{"formula": "aqueous-phase [Bi(NH3)(OH)(H2O)5]2+", "case": "distorted pentagonal bipyramidal, singlet", "xc": "ωB97M-V/SMD//B3LYP-D4 with no outer waters", "IAO charge on Bi [e]": 1.75, "intrinsic atomic orbital charge on the ammonia ligand [e]": 0.26, "mean IAO partial charge on the H₂O ligands [e]": 0.11, "net IAO charge on coordinated hydroxide [e]": -0.54, "maximum hydrogen IAO charge [e]": 0.432}
{"formula": "[Bi(NH3)6(H2O)]3+ in water", "case": "capped octahedral, singlet", "xc": "ωB97M-V/SMD//B3LYP-D4 with no outer waters", "IAO charge on Bi [e]": 1.64, "average intrinsic atomic orbital (IAO) charge per ammonia ligand [e]": 0.21, "net IAO charge on the coordinated water molecule [e]": 0.08, "maximum hydrogen IAO charge [e]": 0.422}